DFT results

crystal & case & method & remark & result \\
\hline
amorphous SiO2 with 4.1 OH per nm² & etch step (*O)2SiF2 + HCl(g) → (*O)SiClF2 + *OH (HCl breaking the Si-O back bond; once the site has reacted with 1 HF), at a site where one Si atom starts bonded to F at 1.57, F at 1.58, O at 1.59, O at 1.61 Å, 1.45 nm² cell & transition-state theory on rev-vdW-DF2//r²SCAN+rVV10 & r2SCAN+rVV10 missed its lab check on barriers; one patch of a glass that a learned potential made; one site of one small amorphous model; the surface is metastable, as it has a lower form & log10 of the rate in s⁻¹ at which a free site reacts over the barrier with the gas at 1 Torr, 25 °C -13.7; log10 of the rate in s⁻¹ at which a free site reacts over the barrier with the gas at 1 Torr, 250 °C -6.9; log10 of the rate in s⁻¹ at which a free site reacts over the barrier with the gas at 1 Torr, 600 °C -3.1; log10 of the kinetic constant in s⁻¹ for the adsorbed molecule passing over the barrier at 25 °C -10.1; log10 of the kinetic constant in s⁻¹ for the adsorbed molecule passing over the barrier at 250 °C -0.8; log10 of the kinetic constant in s⁻¹ for the adsorbed molecule passing over the barrier at 600 °C 4.2 \\
F-terminated Si(111) with one F per top-layer Si atom & etch step F2(g) → F (on a further Si) + F (on its neighbour Si and a further Si), with the surface's Si-Si parted (the first reaction of F2 near the Si-Si back bond of (*Si)2SiF2; once the site has reacted with 1 F2), A = 1.15 nm² per surface cell & transition-state theory on r²SCAN+rVV10 & this method missed its lab check on barriers; a lower path may exist; an adsorbed atom starts beneath the surface; another bond may react more easily & log10 of the rate in s⁻¹ at which a free site reacts over the barrier with the gas at 1 Torr, 25 °C 2.3; log10 of the rate in s⁻¹ at which a free site reacts over the barrier with the gas at 1 Torr, 250 °C 2.8; log10 of the rate in s⁻¹ at which a free site reacts over the barrier with the gas at 1 Torr, 600 °C 3.3; log10 of the kinetic constant in s⁻¹ for the adsorbed molecule passing over the barrier at 25 °C 9.7 \\
4H-SiC(000$\bar{1}$) with H on all other sites & reaction C2H4(g) → C2H4* (addition to dangling bonds; one C atom bonds to the bare site) at a bare C atom, H on an adjacent C, 0.98 nm² surface cell & transition-state theory on r²SCAN+rVV10 & this method missed its lab check on barriers & decadic logarithm of the rate per available site in 1/s, from the gas phase over the barrier, at 1 Torr and 1100 °C 3.0; decadic logarithm of the rate per available site in 1/s, from the gas phase over the barrier, at 1 Torr and 1350 °C 3.0; decadic logarithm of the rate per available site in 1/s, from the gas phase over the barrier, at 1 Torr and 1600 °C 3.1 \\
Si0.5Ge0.5(100)-(2×1), with one F on each dimer atom & etch step (*Ge)2SiF2 + HF(g) → (*Ge)SiF3 + *GeH (HF breaking the Si-Ge back bond; once the site has reacted with 1 F2), at a site where one Si atom starts bonded to F at 1.58, F at 1.59, Ge at 2.37, Ge at 2.37 Å, 1.22 nm² cell & transition-state theory on rev-vdW-DF2//r²SCAN+rVV10 & r2SCAN+rVV10 missed its lab check on barriers; one random arrangement of the alloy & log10 of the rate in s⁻¹ at which a free site reacts over the barrier with the gas at 1 Torr, 25 °C -11.8; log10 of the rate in s⁻¹ at which a free site reacts over the barrier with the gas at 1 Torr, 250 °C -5.8; log10 of the rate in s⁻¹ at which a free site reacts over the barrier with the gas at 1 Torr, 600 °C -2.4; log10 of the kinetic constant in s⁻¹ for the adsorbed molecule passing over the barrier at 25 °C -8.7; log10 of the kinetic constant in s⁻¹ for the adsorbed molecule passing over the barrier at 250 °C 0.2; log10 of the kinetic constant in s⁻¹ for the adsorbed molecule passing over the barrier at 600 °C 4.9 \\
(0001) surface of β-Si$_3$N$_4$ covered by 6.0 NH$_2$ and 6.0 NH per nm² & reaction N-SiH3* + NH3 → N-SiH2(NH2)* + H2 (co-reactant's ligand exchange; following N-H* + SiH3(NiPr2) → N-SiH3* + HNiPr2; the grafted Si is bonded to one NH of the surface), lateral cell area of 1.50 nm² & transition-state theory on ωB97M-V//r²SCAN+rVV10 & r2SCAN+rVV10 missed its lab check on barriers & decadic logarithm of the rate per available site in 1/s, from the gas phase over the barrier, at 1 Torr and 100 °C -16.3; decadic logarithm of the rate per available site in 1/s, from the gas phase over the barrier, at 1 Torr and 200 °C -12.7; decadic logarithm of the rate per available site in 1/s, from the gas phase over the barrier, at 1 Torr and 300 °C -10.4; decadic logarithm of the rate per available site in 1/s, from the gas phase over the barrier, at 1 Torr and 400 °C -8.8; log10[k(100 °C)/s⁻¹], starting from the adsorbed state -9.8; log10[k(200 °C)/s⁻¹], starting from the adsorbed state -5.8 \\
(2×1) Ge(100) with one hydrogen atom chemisorbed on each atom of the surface dimers & etch step (*Ge)2(*GeH)GeH + HF(g) → (*Ge)2(*GeH)GeF + H2(g) (HF replacing H), 1.28 nm² slab model & transition-state theory on HSE06-D3(BJ)//r²SCAN+rVV10 with a CCSD(T) cluster correction & r2SCAN+rVV10 missed its lab check on barriers & log base 10 of the number of barrier crossings per second per open site from the gas at 25 °C and 1 Torr -23.2; log base 10 of the number of barrier crossings per second per open site from the gas at 250 °C and 1 Torr -11.6; log base 10 of the number of barrier crossings per second per open site from the gas at 600 °C and 1 Torr -5.3; log base 10 of the per-second reaction rate constant of the adsorbed species at 25 °C -16.4 \\
hydrogen-covered Si(001)-(2×1) surface, apart from the reaction site, with one antimony atom directly underneath that site & reaction SiHCl3(g) → SiHCl2* + Cl* (dissociative adsorption) at the two atoms of one dimer (bare Si and bare Si), lateral cell area of 2.36 nm² & transition-state theory on r²SCAN+rVV10 & this method missed its lab check on barriers; a lower path may exist & decadic logarithm of the rate per available site in 1/s, from the gas phase over the barrier, at 1 Torr and 400 °C 1.2; decadic logarithm of the rate per available site in 1/s, from the gas phase over the barrier, at 1 Torr and 600 °C 1.3; decadic logarithm of the rate per available site in 1/s, from the gas phase over the barrier, at 1 Torr and 800 °C 1.5; decadic logarithm of the rate per available site in 1/s, from the gas phase over the barrier, at 1 Torr and 1000 °C 1.6; log10[k(400 °C)/s⁻¹], starting from the adsorbed state 9.7; log10[k(600 °C)/s⁻¹], starting from the adsorbed state 10.3 \\